Simulation summary

SiC (silicon carbide) in F-43m, #216, C interstitial atom at the C core of the edge-type Lomer dislocation, Burgers vector 1/2⟨110⟩, line along ⟨110⟩, glide plane (001), core structure: 5/7 ring, one defect per 12.3 Å of line by dielectric-dependent r²SCAN hybrid on r²SCAN geometries (remark: the same calculation in r2SCAN missed its lab check in Si; may be much too strong, as the cell's other dislocations add to the shear; the crystal between the cell's cores is strongly sheared) -> binding energy to the dislocation in charge state +1 (positive = attractive) 2.82 eV
Si (silicon) in Fd-3m, #227, Ta substituting for Si at an undissociated 60° dislocation, Burgers vector 1/2⟨110⟩, line along ⟨110⟩, glide plane (111), core structure: glide set, with a 5/7 ring and its core atoms paired along the line, one defect per 15.4 Å of line by HSE06 on r²SCAN geometries (remark: the same calculation in r2SCAN missed its lab check) -> defect–dislocation binding energy at E_F = E_V + 0.23 eV, positive for attraction 2.05 eV, defect–dislocation binding energy at E_F = E_V + 0.73 eV, positive for attraction 1.72 eV
BN (boron nitride) in F-43m, #216, Be_B at the perfect screw dislocation, b = 1/2⟨110⟩, ξ ∥ ⟨110⟩, lowest-energy core among those found, 10.2 Å of line per defect by HSE06 on r²SCAN geometries (remark: the same calculation in r2SCAN missed its lab check in Si) -> binding energy to the dislocation in charge state -1 (positive = attractive) 0.72 eV
Pt (platinum) in Fm-3m, #225, Pt-site Si impurity at the 60° dislocation (b = 1/2⟨110⟩), slip vector 1/2⟨110⟩ on (111), line sense along ⟨110⟩, one defect per 8.3 Å of dislocation length by RPBE on PBEsol geometries (remark: the same calculation in r2SCAN missed its lab check in other metals) -> dislocation binding energy E_b (E_b > 0 means attraction) 0.94 eV
GaP (gallium phosphide) in F-43m, #216, interstitial Li at the Ga-core 90° Lomer dislocation, Burgers vector 1/2⟨110⟩, line along ⟨110⟩, glide plane (001), core structure: 5/7 ring, one defect per 15.4 Å of line by DFT (r2SCAN) (remark: this method missed its lab check in Si; includes the potential of a charged line, which depends on the cell; the crystal between the cell's cores is strongly sheared) -> binding energy to the dislocation in charge state +1 (positive = attractive) 0.85 eV
W (tungsten) in Im-3m, #229, Cl_i at the ⟨100⟩ edge dislocation, ⟨100⟩(011) slip system, dislocation line along ⟨011⟩, one defect every 8.9 Å along the dislocation by DFT-PBEsol (remark: the same calculation in r2SCAN missed its lab check) -> dislocation binding energy E_b (E_b > 0 means attraction) 7.83 eV
GaAs (gallium arsenide) in F-43m, #216, Au_Ga at the As core of the vacancy-type Frank partial, b = 1/3⟨111⟩, line direction ⟨110⟩, stacking fault on (111), lowest-energy core structure found, one defect per 16.0 Å of dislocation line by dielectric-dependent r²SCAN hybrid on r²SCAN geometries (remark: the same calculation in r2SCAN missed its lab check in Si; the clean core has a lower form, which was corrected for; the core shifts or is rebuilt, so it depends on the defects' spacing) -> dislocation binding energy with the Fermi level at the middle of the band gap, positive if attractive, defect charge -1 in the bulk and 0 at the dislocation core 1.92 eV
BP in F-43m, P on B's site at the B core of the 30° Shockley partial, Burgers vector 1/6⟨112⟩, line along ⟨110⟩, glide plane (111), core structure: glide set, with its core atoms paired along the line, one defect per 12.8 Å of line by HSE06 on r²SCAN geometries (remark: the same calculation in r2SCAN missed its lab check in Si; includes the potential of a charged line, which depends on the cell) -> defect–dislocation binding energy at E_F = E_V + 0.16 eV, positive for attraction 1.85 eV, defect–dislocation binding energy at E_F = E_V + 1.69 eV, positive for attraction 1.78 eV
AlN (aluminum nitride) in P63mc, #186, substitutional Cd on the Al site at a pure-edge threading dislocation (b = a), Burgers vector 1/3⟨11-20⟩, line along [0001], glide plane (1-100), core structure: 4 ring, one defect per 10.0 Å of line by DFT (r2SCAN) (remark: this method missed its lab check in Si; the clean core has a lower form, which was corrected for) -> binding energy to the dislocation in charge state -1 (positive = attractive) 2.30 eV, binding energy to the dislocation in charge state 0 (positive = attractive) 2.56 eV
GaN in P63mc, Ca on Ga's site at the threading edge (a-type) dislocation, Burgers vector 1/3⟨11-20⟩, line along [0001], glide plane (1-100), core structure: 5/7 ring, one defect per 10.4 Å of line by HSE06 on r²SCAN geometries (remark: the same calculation in r2SCAN missed its lab check in Si) -> defect–dislocation binding energy at E_F = E_V + 1.6 eV, positive for attraction 2.22 eV, defect–dislocation binding energy at E_F = E_V + 2.8 eV, positive for attraction 2.03 eV
Au (gold) in Fm-3m, #225, Au-site Si impurity at the 60° dislocation (b = 1/2⟨110⟩), slip vector 1/2⟨110⟩ on (111), line sense along ⟨110⟩, one defect per 8.7 Å of dislocation length by RPBE on PBEsol geometries (remark: the same calculation in r2SCAN missed its lab check in other metals) -> dislocation binding energy E_b (E_b > 0 means attraction) 0.24 eV
BAs (boron arsenide) in F-43m, #216, indium on the boron sublattice at the B-core 90° Shockley partial dislocation, Burgers vector 1/6⟨112⟩, line along ⟨110⟩, glide plane (111), core structure: glide set, with the double-period reconstruction, one defect per 13.5 Å of line by DFT (r2SCAN) (remark: this method missed its lab check in Si) -> defect–dislocation binding energy at E_F = E_V + 0.11 eV, positive for attraction 1.48 eV, defect–dislocation binding energy at E_F = E_V + 0.54 eV, positive for attraction 1.48 eV